Simulation summary

[LAK ΔSCF on r2SCAN geometries] In-Ga-Zn oxide (amorphous, 4:2:3 metal atomic ratio), In atom (with a share of the trapped electrons; neighbours O at 2.15, 2.16 and 2.20 Å; nearest metal In at 2.88 Å; 2.01 Å from the defect) at an O vacancy with one H 2.8 Å away (charge -1; as H on metal; the missing O was bonded to 3 In; the metals nearest to the vacant site are In at 1.9 Å, In at 2.0 Å, In at 2.5 Å, In at 3.1 Å and In at 3.2 Å) (remark: not checked against measurements; a learned potential made the glass; metals trap two of the electrons, and in HSE06 such forms are almost never as stable as charge +1; without the cell's charged background, about 0.2 eV higher per unit of positive charge): core-level In 3d binding-energy shift (relative to its element's mean in the defect-free film) = -0.27 eV